First-principles data

triclinic MgAg2SiTeSe3 (space group P1, triclinic) / vdW-DF-C09 (remark: doubtful: it includes the strain energy of another functional's geometry) / energy relative to the Cm ordering with 67% unlike pairs -14.78 meV atom⁻¹
Ag2CdSiSTe3 (space group P1), P1 order with 67% unlike pairs / PET-MAD-S 1.6 (machine-learned potential) / energy relative to the Cm ordering with 67% unlike pairs -3.352 meV atom⁻¹